HSE06 hybrid DFT run on Ti4C2AsSe (space group #187) finished: calculated VBM–CBM gap = 0.0 eV
MS-B86bl run on MgSnAs2 (space group #8) finished: calculated VBM–CBM gap = 0.0 eV